First-principles data

Calculations on tetragonal Pb₂CdSn₃Te₆ (space group P4/mmm, tetragonal) (+1% strain applied along the [110] axis) with PBE yield a volume per atom of 34 Å³ per atom.
With PBEsol, we obtain for GaAlSb2 (space group R3m) an incompressibility of 50 GPa.